crystal; case; method; remark; energy to move a solute from an interstitial site in bulk WSi2 to the WSi2 fracture surface (negative if bound) [eV]
interstitial B at the coincidence interface of tetragonal WSi2(110) with Si-terminated 3C-SiC(111); one solute atom per 0.71 nm², matched at 4:9 surface cells, rotated by 0.2°, SiC strained by -1.7% and -2.5%; r2SCAN; "not checked against measurements; an idealized interface, with no sites tried inside the SiC"; -2.42